{"compound": "Pb3S2Te", "space_group": "P-3m1", "system": "P-3m1 order with 17% unlike pairs", "method": "mBEEF", "remark": "doubtful: it includes the strain energy of another functional's geometry", "total energy minus that of the P-3m1 configuration in which 33% of pairs are unlike [meV/atom]": -1.183}
{"compound": "Sn3SeTe2", "space_group": "P3m1", "system": "P3m1 order with 33% unlike pairs", "method": "r2SCAN meta-GGA", "total energy minus that of the P-3m1 configuration in which 33% of pairs are unlike [meV/atom]": -7.021}
{"compound": "Sr2MgTe3", "space_group": "P-3m1", "system": "P-3m1 order with 17% unlike pairs", "method": "SevenNet-0 (machine-learned potential)", "total energy minus that of the P-3m1 configuration in which 33% of pairs are unlike [meV/atom]": 4.755}
{"compound": "BaSn2Te3", "space_group": "P-3m1, No. 164", "system": "P3m1 chemical order, 17% hetero-pairs", "method": "DFT-LDA", "remark": "doubtful: it includes the strain energy of another functional's geometry", "total energy minus that of the P-3m1 configuration in which 33% of pairs are unlike [meV/atom]": -11.54}